Simulation summary

DFT (r2SCAN) run on amorphous indium gallium zinc oxide with an atomic ratio of In:Ga:Zn = 1:2:1, Ga atom (with a share of the trapped electrons; neighbours O at 1.85, 1.92 and 1.97 Å; nearest metal Zn at 2.44 Å; 1.44 Å from the defect) at an O vacancy with one H 2.4 Å away (charge -1; as H on metal; the missing O was bonded to 3 Ga; the metals nearest to the vacant site are Ga at 1.4 Å, Zn at 2.0 Å, Ga at 2.3 Å, Zn at 3.0 Å and Ga at 3.2 Å) (remark: not checked against measurements; a learned potential made the glass; metals trap two of the electrons, and in HSE06 such forms are almost never as stable as charge +1; without the cell's charged background, about 0.2 eV higher per unit of positive charge; with the core hole its sign may differ) finished: initial-state Ga 1s core-level shift (CLS) from the mean Ga binding energy in the defect-free film = -0.15 eV, Ga 1s binding energy shift in the initial-state approximation, relative to the same atom without the defect = -0.05 eV
TASK on r²SCAN+rVV10 geometries run on shorted FeCAP made of (001)-oriented Pca21 Hf0.5Zr0.5O2 and (100)-oriented, oxygen-terminated IrO2 electrodes, 8 cation planes thick, ordered alloy, rutile IrO2 strained to fit the film, abrupt single-domain model, polarization counted from cubic fluorite, with 1/2 O removed and 1/2 F added for each outermost cation at its top interface (remark: not checked against measurements; an electrode reconstructed; such voltages were far off in lab checks, mostly with the wrong sign) finished: built-in voltage V_bi (top minus bottom electron barrier, D = 0) = -0.45 V
r²SCAN+rVV10//rev-vdW-DF2 run on the reaction HCHO* → HCO* + H* on Ir(111) precovered with 1.9 (EtCp) per nm², 1.61 nm² cell (remark: the same calculation in rev-vdW-DF2 missed its lab check on clean surfaces' barriers; the saddle is mainly another motion than the bond's breaking) finished: activation energy from the adsorbed reactant = 0.13 eV, E_a of the reverse step, with the products adsorbed apart as the reference = 0.59 eV
PBEsol + Boltzmann transport with a constant mean free path run on monoclinic Co2PdTa4Se12 (C2/m), DFT-r2SCAN optimised structure, b_0 < a_0 < c_0 (remark: not checked against measurements; without dispersion, so weakly bound layers or chains may lie too far apart; its Fermi surface is small, so slight doping could change this greatly) finished: transverse Lorentz-force magnetoresistance Δρ/ρ (mean over three axes, B × MFP = 100 T nm) = 5.3 %, transverse Lorentz-force magnetoresistance Δρ/ρ (mean over three axes, B × MFP = 1000 T nm) = 160 %, three-axis-averaged longitudinal orbital magnetoresistance at Bλ = 100 T·nm = 2.8 %, three-axis-averaged longitudinal orbital magnetoresistance at Bλ = 1000 T·nm = 51 %
LAK on r²SCAN geometries run on amorphous In-Ga mixed oxide with a molar In-to-Ga ratio of 1:5, O atom (bonded to 2 Ga; 2.79 Å from the defect) at an O vacancy holding one H (charge -1; as H on metal; the missing O was bonded to 1 In and 2 Ga; nearest metals In at 1.8 Å, Ga at 2.0 Å, Ga at 2.2 Å, Ga at 3.3 Å and Ga at 3.5 Å) (remark: such values missed their lab check; a learned potential made the glass; metals trap two of the electrons, and in HSE06 such forms are almost never as stable as charge +1) finished: ¹⁷O quadrupolar coupling constant C_Q = -5.60 MHz
DD-RSH-CAM run on cubic Al4Sb3As (P-43m), substitutional lithium impurity at the aluminum site, atomically ordered alloy finished: ZPL (e⁻ capture at q = -1) = 0.93 eV, structural relaxation energy after a defect of charge -1 captures an electron = 0.18 eV, mean energy of the phonons coupled to electron capture by a center of charge -1 = 32 meV, lower bound on the HR factor for electron capture at charge -1 = 5.7, classical barrier for electron capture by multiphonon emission at a center of charge -1 = 0.78 eV, peak emission energy E_em for electron capture at charge -1 (if radiative) = 0.75 eV
HSE06 on r²SCAN geometries (VASP) run on cubic BAs (F-43m), nitrogen on an arsenic site at a coherent twin boundary (CTB) on (111), rotational twin, charge state 0 (remark: not checked against measurements) finished: E_seg at the site nearest the fault plane, negative for binding = 0.088 eV, E_seg at the most stable site near the fault, negative for binding = 0.003 eV
HSE06 on r²SCAN geometries run on amorphous In-Zn mixed oxide with a molar In-to-Zn ratio of 1:2, O atom (neighbours Zn at 1.96 Å (which has 4 O), In at 2.15 Å (5 O), In at 2.15 Å (4 O), Zn at 2.21 Å (5 O); 2.2 Å from the defect) at an O vacancy (charge +2; the missing O was bonded to 1 In and 3 Zn; nearest metals Zn at 2.0 Å, Zn at 2.1 Å, Zn at 2.5 Å, In at 2.8 Å and In at 2.9 Å) (remark: such values missed their lab check; a learned potential made the glass; includes a lasting rearrangement of the glass) finished: ¹⁷O quadrupolar coupling constant C_Q = 3.34 MHz, electric-field-gradient (EFG) asymmetry η = 0.53
RPBE//r²SCAN+rVV10 run on β-Si3N4(0001) with 6.0 F and 6.0 NH per nm², after adsorbing 2.7 HF per nm², removal of one surface atom as NH3(g), 1.50 nm² cell (remark: not checked against measurements; a rebuilt layer, which a real surface needn't reach; an upper bound) finished: minimum removal energy over the sites sampled, any ligands coming from the surface = 0.34 eV
r²SCAN+rVV10 run on tetragonal (P42/nmc) HfO2 with Sc on 6.25% of the cation sites and P on 6.25% of the cation sites, stress-free, one quasi-random Hf28Sc2P2O64 cell (remark: not checked against measurements; the tetragonal cell is distorted, and is tetragonal only on average) finished: minimum pseudocubic lattice parameter = 5.043 Å, median of the three pseudocubic lattice parameters = 5.067 Å, largest pseudocubic lattice parameter = 5.165 Å
hybrid DFT (HSE06) run on Al,F-codoped polar orthorhombic Hf0.5Zr0.5O2 (Pca2₁) with Al on 6.25% of cation sites and F on 3.12% of anion sites, no applied stress, one SQS realization with cell contents Hf15Zr15Al2O62F2 finished: average low-frequency dielectric constant at constant strain = 22.8, κ along the long axis a (static, fixed strain) = 18.9, ε_22^S (static) = 24.5, static dielectric constant along the polar c axis at fixed strain = 25.1
PBEsol on r²SCAN geometries run on Ti2CN (I41/amd), Os on N's site, an ordered alloy (remark: not checked against measurements) finished: Os impurity formation energy, referenced to bulk Os and N2 = 9.61 eV
RPBE ΔSCF on r²SCAN+rVV10 geometries run on bare cubic TaN(100), distorted, Ti atom (bonded to 4 Cl, and to N and 2 Ta of the surface) of intact adsorbed TiCl4, coverage 0.65 per nm² (remark: not checked against measurements; the thin slab distorts; the surface is metastable, as it has a lower form; the slab is probably too thin, so it may be 0.4 eV off; less sure for a transition metal in a compound) finished: E_B(Ti 2p3/2) + Φ(adsorbate-free surface) − E_B(Ti 2p3/2 of Ti bonded to 4 Cl in gas-phase TiCl4) = -6.93 eV
r²SCAN ΔSCF on HSE06 geometries run on monoclinic HfO2(001) on amorphous SiO2, Hf atom (bonded to 5 O at 1.95 to 2.12 Å; 2.1 Å from the defect's centre; 1.7 Å into the monoclinic HfO2 from the interface) at an O vacancy (charge +2; 3.5 Å into the monoclinic HfO2 from the interface) in a stack (remark: atoms' shifts narrowly missed their lab check; one small model of the interface; atoms move off their sites; the defect has rebonded away from its first site; the frozen core made Hf's shifts 21% too large in test molecules) finished: Hf 4f binding energy shift with respect to the average peak position within the monoclinic HfO2 without the defect = 1.09 eV
hybrid DFT (HSE06) run on cubic InAl3P4 (P-43m), substitutional antimony impurity at the aluminum site, atomically ordered alloy (remark: a charge may not be stable) finished: minimum stable charge q_min = -1 e
RPBE run on cubic NiAl (Pm-3m), F at a vacancy of Ni near Ni on Al's site (remark: not checked against measurements) finished: formation energy relative to that of off-center F on Al's site = -0.65 eV
HISS run on Ga-on-As substitution close to the Al2O3/In0.5Ga0.5As(001) interface, In0.5Ga0.5As cation-terminated, 0.7 Å into the In0.5Ga0.5As from interface 2, the lower cation-terminated (001) face of In0.5Ga0.5As against Al2O3, at a site bonded to 2 Ga + 2 In, Fermi level at the VBM of In0.5Ga0.5As, against α-Ga and grey As (remark: one site in one model; its depth differs with its charge; a hybrid's energy for a metal is a doubtful reference; not checked against measurements) finished: E_f (q = -1) = 2.73 eV, E_f (q = -2) = 3.62 eV
r²SCAN+rVV10 run on Zn2SiO4 with an amorphous structure, reaction Zn-O + CH3OH → Zn-OCH3 + H-O of one molecule with one Zn-O bond, one typical bond of length 2.01 Å, attacked Zn linked to 4 O, leaving O linked to 1 Si and 3 Zn making 95°, 123° and 135° with the bond, molecule in place, unreacted (remark: a learned potential made the glass; other bonds change too) finished: Zn–O distance (attacked atom to leaving atom) = 3.02 Å, distance between the attacked Zn and the O of the molecule = 3.14 Å, O(molecule)–H(transferred) distance = 0.97 Å, distance between the leaving-group oxygen and the transferring hydrogen = 5.39 Å
r²SCAN+rVV10 on r²SCAN geometries run on Co_i in amorphous HfAl2O5, net charge 0, mean of the cells (remark: not checked against measurements; a learned potential made the glass; charge or spin leaves the guest in some cells; an electronic state is unsure) finished: energy barrier to migrate 10 Å from the most stable site = 2.39 eV
r²SCAN+rVV10 run on 4H-SiC(0001), with one H on each top Si atom, etch step (*C)3Si• + CCl4(g) → (*C)3SiCl + CCl3(g) (the dangling bond taking Cl from CCl4), 0.98 nm² cell (remark: on the hexagonally stacked one of this polytype's two terraces) finished: Δμ_⊥ per cell (outward positive, post-step minus pre-step surface, any gas product gone) = -0.08 e Å
rev-vdW-DF2 run on reaction Hf(CH3)(Cp)* → Hf(CH3)* + (Cp)* on Hf/N-terminated HfN(100) (remark: this method missed its lab check; DFT didn't follow the whole path) finished: activation energy from the adsorbed reactant = 1.56 eV
r²SCAN+rVV10 run on Q³ α-cristobalite SiO2(101) surface (4.9 SiOH nm⁻²), loss peak (mostly the O-H stretch of weakly hydrogen-bonded OH bonded to Si) in the infrared difference spectrum (after less before, reacting groups only, field normal to the surface, 20 cm-1 line width) of the step O-HfCl3* + tBuOH → O-HfCl2(OtBu)* + HCl (earlier: HfCl4 binds at O-H and loses Cl as HCl), cell covering 1.6 square nanometres (remark: such values missed their lab check in r2SCAN+rVV10; the product may have lower forms) finished: harmonic vibrational frequency = 3783 cm⁻¹
DFT (r2SCAN) run on glassy In2O3, In atom (bonded to 5 O at 2.05 to 2.21 Å), non-defective cell, melt-quench realization 5 (remark: such values missed their lab check, which had only other elements; a learned potential made the glass; the sign means little, as η is near 1) finished: ¹¹⁵In C_Q = 295 MHz, electric-field-gradient (EFG) asymmetry η = 0.92
LAK with a full core hole on r²SCAN geometries run on amorphous In-Zn mixed oxide with a molar In-to-Zn ratio of 2:1, mean spectrum of 8 random O atoms, defect-free quenched configuration #3, spectral broadening 1 eV, measured ZnO peak used as the energy calibration standard (remark: such values missed their lab check; a learned potential made the glass) finished: oxygen K-edge XAS onset (0.25 Mb cross-section threshold) = 531.55 eV, O K-edge XAS intensity-weighted average energy (IWAE, 528–548 eV) = 538.38 eV, energy position E_max of the only O K-edge XAS maximum = 533.3 eV
DD-RSH-CAM run on Al2SbAs (P-4m2), Pb on Al's site, an ordered alloy finished: shortest Pb–As bond length, q = +1 = 2.71 Å, Pb displacement from the ideal lattice site, charge state +1 = 0.04 Å, shortest Pb–As bond length, q = -1 = 2.87 Å, Pb displacement from the ideal lattice site, charge state -1 = 0.39 Å
r²SCAN-D4//ωB97X-D3(BJ) run on gaseous Fe(CO)4(NCMe), name: (acetonitrile)tetracarbonyliron (remark: not checked against measurements; the double hybrid and the other functionals disagree; the ion may have a lower form) finished: adiabatic electron affinity (anion is a weakly bound complex of fragments) = 1.88 eV
harmonic transition-state theory on r²SCAN+rVV10//rev-vdW-DF2 run on the reaction SiBrI2* → SiI2* + Br* on Mo/Si-terminated tetragonal MoSi2(110) (remark: the same calculation in rev-vdW-DF2 missed its lab check on barriers) finished: lg(k_fwd/s⁻¹) at 200 °C = 8.7, lg(k_fwd/s⁻¹) at 300 °C = 9.4, lg(k_fwd/s⁻¹) at 400 °C = 9.8, log10 of the reverse reaction rate per site in s⁻¹ at unit coverages and 300 °C = 8.7
DFT (r2SCAN) run on amorphous In-Zn mixed oxide with a molar In-to-Zn ratio of 5:1, In atom (bonded to 5 O at 2.07 to 2.20 Å), non-defective cell, melt-quench realization 6 (remark: such values missed their lab check, which had only other elements; a learned potential made the glass) finished: ¹¹⁵In C_Q = -141 MHz, electric-field-gradient (EFG) asymmetry η = 0.71
HSE06+rVV10 on r²SCAN+rVV10 geometries run on single Fe atom on freestanding monolayer 1H-WS2 with an O_S substitutional defect in the upper face (remark: the same calculation in r2SCAN+rVV10 missed its lab check; the path crosses beside the opening) finished: E_TS − E_free atom for penetration through the sheet = 1.82 eV, saddle-point energy for permeation through the sheet, relative to an adatom on the pristine sheet = 2.45 eV
DFT (r2SCAN) run on amorphous In-Ga mixed oxide with a molar In-to-Ga ratio of 1:1, H atom (neighbours Ga at 1.71 Å (which has 4 O), Ga at 2.00 Å (4 O); nearest O at 2.36 and 2.58 Å) at interstitial H (charge -1; as H on metal; nearest metals Ga at 1.7 Å, Ga at 2.0 Å, In at 3.1 Å, In at 3.1 Å and In at 3.3 Å) (remark: such values missed their lab check, which had only other elements; a learned potential made the glass; usually not the lowest form at this charge) finished: ²H QCC (C_Q) = 0.039 MHz, electric-field-gradient (EFG) asymmetry η = 0.58
DFT (PBEsol) run on Hf,C-codoped wurtzite Al0.67Sc0.33N with 8.33% of the cation sites occupied by Hf and 8.33% of the anion sites by C, zero external stress, single Al28Sc16Hf4C4N44 SQS cell, lowest-lying free (unconstrained) switching path found, 48-f.u. cell (remark: not checked against measurements) finished: activation barrier for ferroelectric switching = 35.2 meV per formula unit
HSE06 ΔSCF run on Hf0.5Zr0.5O2-on-SiO2 dielectric stack on the (001) surface of silicon, Zr atom (bonded to 6 O at 1.96 to 2.35 Å; 2.0 Å from the defect's centre; 0.3 Å into the amorphous SiO2 from the SiO2/Hf0.5Zr0.5O2 interface nearest the channel's lower face) at an O vacancy (charge 0; 0.1 Å into the amorphous SiO2 from the SiO2/Hf0.5Zr0.5O2 interface nearest the channel's lower face) in a stack (remark: atoms' shifts narrowly missed their lab check; one small model of the interface; without the defect, a final state kept from drawing electrons into an empty level; a final state kept from drawing electrons into an empty level) finished: E_B(Zr 3d, with defect) − E_B(Zr 3d, same atom without defect) = -1.16 eV